Simulation summary

Within HSE06 on r2SCAN geometries, an In atom (bonded to 5 O; 3.73 Å from the defect) at interstitial H (charge -1; as H on metal; nearest metals Zn at 1.6 Å, Zn at 1.7 Å, Zn at 2.5 Å, Zn at 2.9 Å and Zn at 3.1 Å) in amorphous InGaZnO₄ with a low mass density of 5.53 g cm⁻³ (remark: such values missed their lab check, which had only other elements; a learned potential made the glass; usually not the lowest form at this charge; includes a lasting rearrangement of the glass) is found to have a C_Q(¹¹⁵In) of 302 MHz.

gaseous Ti(NH2) (name: amidotitanium) was studied in B2GP-PLYP-D3(BJ)//ωB97X-D3(BJ) (remark: the doublet is spin-contaminated, so the true gap may differ much), where its doublet–quartet electronic energy gap (E_D − E_Q) equals 0.38 eV.

MoI₄ adsorbed on the Mo(321) surface was studied in detailed balance with unit sticking on RPBE//rev-vdW-DF2 (remark: the same calculation in rev-vdW-DF2 missed its lab check on binding energies; some starts fell apart, so it may be short-lived), where its lg(k_des/s⁻¹) at T = 200 °C equals -29.1, its lg(k_des/s⁻¹) at T = 300 °C equals -20.8 and its lg(k_des/s⁻¹) at T = 400 °C equals -15.1.

Within optB88-vdW//rev-vdW-DF2, a layer of adsorbed Zr atoms on Si-terminated ZrSi₂(021) (c < a < b setting) (slab cell with a surface area of 0.92 nm²) (remark: not checked against measurements; the surface itself rearranges; may be far too high, as forms that rebuild the surface were set aside) is found to have an average formation energy per adsorbate at a coverage of 14.2 nm⁻², relative to bulk Zr of 0.09 eV.

Within r2SCAN meta-GGA, Zr on C's site in C (Fd-3m) (neutral) is found to have a Zr off-site displacement Δr of 0.44 Å.

Within transition-state theory on rev-vdW-DF2//r2SCAN+rVV10, the reaction HfCl4 → HfCl4* (between the inhibitors) at a full inhibitor layer of ethanol (bound by EtOH → C2H5O* + ½ H2; 6.7 per nm²), less one molecule per cell, on clean TiN(100) (10 Pa gas pressure, 1.78 nm² cell) (remark: not checked against measurements; from a constrained structure, not a true saddle; the product can fall back, so it assumes a further step that takes 1 s; the top may be a constrained point on the way into the layer; with estimated vibrations) is found to have a log₁₀ of the net reaction rate per surface site (s⁻¹) at 150 °C, side reactions ignored of 0.1, a log₁₀ of the net reaction rate per surface site (s⁻¹) at 250 °C, side reactions ignored of -1.0 and a log₁₀ of the net reaction rate per surface site (s⁻¹) at 350 °C, side reactions ignored of -2.9.

Within r2SCAN+rVV10, the reaction O-Hf(C5H5)2Cl* + H2O → O-Hf(C5H5)2(OH)* + HCl (co-reactant's ligand exchange; following O-H* + HfCp2Cl2 → O-Hf(C5H5)2Cl* + HCl; the grafted Hf is bonded to one O of the surface) on α-cristobalite SiO₂(101) terminated by 4.9 non-geminal single silanol groups per nm² (in-plane supercell area 1.63 nm²) is found to have a ΔZPE‡ (transition state minus adsorbed state) of -0.20 eV, a zero-point vibrational energy (ZPVE) correction to the TS energy, relative to the separated reactants of -0.08 eV, a ΔE_ZPE of adsorption, prior to reaction of 0.13 eV and a zero-point energy correction to the reaction energy from the separated reactants to the separated products of -0.04 eV.

An O atom (bonded to 4 In at 2.16 to 2.40 Å) in a-In–Ga–Zn–O with cation ratio In:Ga:Zn = 2:1:1 (non-defective cell, melt-quench realization 4) was studied in HSE06 on r2SCAN geometries (remark: such values missed their lab check; a learned potential made the glass), where its ¹⁷O quadrupole coupling C_Q (eQV_zz/h) equals -2.53 MHz.

Within r2SCAN + Boltzmann transport, Si-terminated fluorite CoSi2(111) under a thin melt-quenched Ta layer (layer of 26 atoms per nm², mean of 2 samples, cut with its top layer 0.77 Å above the next (Co) layer, 147 Å² surface cell) (remark: this method missed its lab check on pure metals; a learned potential made the layer; so thin a layer can crystallize, which makes the result depend on the cell) is found to have a 1 − p, with p the Fuchs specularity parameter (0 for specular reflection) of 0.737 and a resistivity increase due to surface scattering times film thickness, per surface, for thick films of 13.92 μΩ cm nm.

Within HSE06 ΔSCF on r2SCAN+rVV10 geometries, a C atom (in C5H7O; bonded to O and 2 C) of reacted acetylacetone (enol) (split into C5H7O (on Si) and OH (on Si)) on clean Si(100)-p(2×2) with buckled dimers (surface concentration Γ = 0.85 nm⁻²) (remark: other products may be lower; less sure, as electrons probably drifted into a level that the hole pulls down) is found to have an E_B(C 1s) (adsorbate-free surface E_vac = 0, calibrated to one experimental line) of 291.62 eV.

Within ωB97M-V//ωB97X-D3(BJ), the gas-phase reaction SbOCl₂⁻ → SbCl₂⁻ + O (remark: not checked against measurements; a ground state's spin is unsure) is found to have a dissociation energy at 0 K of 5.08 eV.

Within HSE06 band edges on the r2SCAN+rVV10 line-up, a shorted capacitor of monoclinic (P21/c) HfO2 (001) between Ti-ended TiN(111) electrodes (8 cation planes thick, clamped to the polar phase's lattice, twofold axis a along the polar phase's long axis, rock-salt TiN strained to fit the film, abrupt single-domain model) (remark: this method missed its lab check) is found to have an electron barrier height averaged over both interfaces of 0.97 eV and a mean VBO of the two electrode interfaces (E_F − E_V) of 4.72 eV.